Calculated properties

1. Zr4V2W3Re3 [R-3m]: r2SCAN cell volume per atom 17.6 Å³ per atom
2. Mn2Ir3PdAu [Cmmm]: r2SCAN mass per unit volume 15.99 g/cm³, energy above the convex hull of competing phases 56 meV atom⁻¹, E_coh 5.33 eV per atom, DOS at the Fermi level 0.45 per eV per atom
3. tetragonal MgAl2GeN4 (1 0 2) [I-42m, tetragonal]: r2SCAN surface formation energy 2.26 J/m²
4. rhombohedral SiNF [R3m, rhombohedral]: r2SCAN+rVV10 K0 85 GPa
5. Fe2TiSi [Cm]: r2SCAN mass per unit volume 6.19 g/cm³, energy above the convex hull of competing phases 99 meV atom⁻¹, E_coh 5.10 eV per atom, DOS at the Fermi level 0.38 per eV per atom
6. beta-RbNdMo2O8: r2SCAN mass per unit volume 4.47 g/cm³, energy above the convex hull of competing phases -36 meV atom⁻¹
7. tetragonal In2IrO6 [P4_2/mnm, tetragonal]: r2SCAN G 62 GPa, elastic modulus (E) 168 GPa
8. cubic Ba2RhH6 [Fm-3m, cubic]: r2SCAN mass per unit volume 4.90 g/cm³, energy above the convex hull of competing phases -27 meV atom⁻¹, E_coh 3.26 eV per atom, DOS at the Fermi level 0.16 per eV per atom
9. V2Mo3O12 [Pca21]: r2SCAN+U K0 57 GPa
10. monoclinic GaAl5O9 [Cc, monoclinic]: r2SCAN net magnetic moment μ 0.00 Bohr magnetons per atom
11. tetragonal La2BeAl2O7 (2 0 1) [P-42_1m, tetragonal]: r2SCAN ionization potential 5.93 eV
12. orthorhombic Al2Te2Se [Imm2, orthorhombic]: r2SCAN+rVV10 mass per unit volume 4.32 g/cm³, energy above the convex hull of competing phases 23 meV atom⁻¹, E_coh 3.70 eV per atom
13. monoclinic La2BC (4 0 -3) [C2/m, monoclinic]: r2SCAN surface formation energy 0.86 J/m²
14. cubic Gd3Sb5O12 [I-43m, cubic]: r2SCAN, with faces that a learned potential relaxed and DFT didn't E_f (5 nm NP, from slabs relaxed by MLIP, not DFT) -2.239 eV per atom
15. orthorhombic LaCo2Al9 [Cmc2_1, orthorhombic]: r2SCAN net magnetic moment μ 0.00 Bohr magnetons per atom
16. tetragonal MgNiGa [P4/nmm, tetragonal]: PBEsol mass per unit volume 5.40 g/cm³, energy above the convex hull of competing phases 108 meV atom⁻¹, DOS at the Fermi level 0.63 per eV per atom